{"compound": "Yb2O2Se", "space_group": "P-3m1, No. 164", "method": "r²SCAN", "ΔEf [eV/atom]": -2.99}
{"compound": "MnVAsO6", "space_group": "P312", "method": "r2SCAN+U", "maximum magnetic moment on an individual atom [μB]": 4.26, "volume magnetization μ0M [T]": 0.62, "energy by which FM order is favored over the best competing order [meV per magnetic atom]": 2}
{"compound": "Cs2RuO3", "space_group": "P-62c, No. 190", "method": "r²SCAN", "calculated energy gap [eV]": 1.99}
{"compound": "MgB2O4", "space_group": "P21/c", "method": "PBE0", "ΔEf [eV/atom]": -2.62}
{"compound": "Ca2Y2Fe3O9", "space_group": "P1, No. 1", "method": "r²SCAN", "theoretical density [g cm⁻³]": 4.90, "decomposition energy (negative if stable) [meV per atom]": 106, "cohesive energy [eV/atom]": 5.90}
{"compound": "MgBeF4", "space_group": "I-4, No. 82", "method": "HSE06", "calculated energy gap [eV]": 9.26}
{"compound": "Cu3Be2Zn", "space_group": "P4/mmm", "method": "r²SCAN", "ΔEf [eV/atom]": -0.11}
{"compound": "BaFeO3", "space_group": "I4/mmm, No. 139", "method": "r²SCAN", "ΔEf [eV/atom]": -2.21}
{"compound": "Na2ZnH4", "space_group": "P21/m, No. 11", "method": "r²SCAN", "theoretical density [g cm⁻³]": 2.11, "cohesive energy [eV/atom]": 2.08}
{"compound": "SrCo2P2", "space_group": "I4/mmm, No. 139", "method": "PBEsol", "calculated energy gap [eV]": 0.00}
{"compound": "Ba2BiScO6", "space_group": "Fm-3m, No. 225", "method": "PBE", "theoretical density [g cm⁻³]": 6.86, "decomposition energy (negative if stable) [meV per atom]": -68, "cohesive energy [eV/atom]": 5.32}
{"compound": "BaNiO2", "space_group": "P3121", "method": "r2SCAN+U", "net magnetization [μ_B/atom]": 0.50}
{"compound": "Tl2Cu2SnS4", "space_group": "Ibam, No. 72", "system": "compare: mixture", "method": "PBEsol against the same mixture", "PBEsol energy relative to the mixture of competing phases [meV per atom]": 38}
{"compound": "Cs12Cr5O16F7", "space_group": "R3, No. 146", "method": "r2SCAN+U", "ΔEf [eV/atom]": -2.34}
{"compound": "KAuTe", "space_group": "P-6m2", "method": "PBE", "ΔEf [eV/atom]": -0.68}
{"compound": "CNBr3", "space_group": "Pnma, No. 62", "method": "r2SCAN+D4", "theoretical density [g cm⁻³]": 3.17, "decomposition energy (negative if stable) [meV per atom]": 367}
{"compound": "TlNiCl3", "space_group": "P63/mmc, No. 194", "method": "r2SCAN+U", "maximum magnetic moment on an individual atom [μB]": 1.66, "volume magnetization μ0M [T]": 0.00, "energy by which FM order is favored over the best competing order [meV per magnetic atom]": -7}
{"compound": "Ba2MnUO6", "space_group": "Fm-3m, No. 225", "method": "r2SCAN+U fit to orders", "width of the magnon spectrum from mapping the energies of magnetic orders onto a spin model [meV]": 11, "Curie-Weiss temperature from energy mapping [K]": 56, "measured": "Curie-Weiss temperature -5 K ((NH4)3FeF6 type, fit from 77 to 1200 K, magnetic susceptibility)"}
{"compound": "Tl2MnSe2", "space_group": "C2/m", "method": "HSE06", "calculated energy gap [eV]": 1.49}
{"compound": "YPtP", "space_group": "P63/mmc, No. 194", "method": "r²SCAN", "theoretical density [g cm⁻³]": 9.17, "decomposition energy (negative if stable) [meV per atom]": 9, "cohesive energy [eV/atom]": 5.90, "DOS at the Fermi level [per eV per atom]": 0.42}
{"compound": "AgCdF3", "space_group": "R3c", "method": "r²SCAN", "theoretical density [g cm⁻³]": 6.13, "decomposition energy (negative if stable) [meV per atom]": 41, "cohesive energy [eV/atom]": 3.23}
{"compound": "Rb2LaNb2O7Cl", "space_group": "P4/mmm", "method": "r²SCAN", "G [GPa]": 31, "modulus of elasticity [GPa]": 80}
{"compound": "BaPbMgF6", "space_group": "I4mm", "method": "HSE06", "calculated energy gap [eV]": 6.18}
{"compound": "Cs2AuAs", "space_group": "Fm-3m, No. 225", "method": "PBE", "theoretical density [g cm⁻³]": 5.22, "decomposition energy (negative if stable) [meV per atom]": 534, "cohesive energy [eV/atom]": 1.82, "DOS at the Fermi level [per eV per atom]": 1.24}